crystal; system; theory; remark; result
Si2=N• dangling bond near the Si3N4/polar GaN interfaces; 2.4 Å into the amorphous Si3N4 from interface 2, the N face, (000-1), of GaN against Si3N4, total charge +1, reaction: N-H + H on an anion → bare N + H2; HISS; "one path at one site in one model; not checked against measurements"; "initial-state energy relative to an isolated neutral dangling bond, gas-phase H2 and a hole at the valence-band maximum of GaN -4.03 eV; energy of the transition structure minus the summed energies of a lone neutral dangling bond, a gas-phase H2 molecule and a hole at the GaN VB maximum -0.62 eV"
Ga3≡N• dangling bond near the Al2O3/GaN(0001) interface; 1.1 Å into the GaN from interface 2, the N face, (000-1), of GaN against Al2O3, total charge +1, reaction: among the atoms of N-H + H on an anion, a step that breaks N-H and O-H and forms N-H, Al-O and O-H; HSE06 hybrid DFT; "one path at one site in one model; the reactants have a lower arrangement; not checked against measurements"; initial-state energy relative to an isolated neutral dangling bond, gas-phase H2 and a hole at the valence-band maximum of GaN -3.95 eV